r2SCAN+rVV10 run on TiSi₂O₆ (amorphous), reaction Ti-O + NH3 → Ti-NH2 + H-O of one molecule with one Ti-O bond, at one 2.18 Å bond picked for a low product, with the attacked Ti bonded to 6 O, and the leaving O to 3 Ti at angles of 92° and 98° to the bond, before the molecule comes (remark: a learned potential made the glass) finished: net Bader charge of the titanium atom under attack = 2.30 e, Bader charge q(O) of the leaving atom = -1.17 e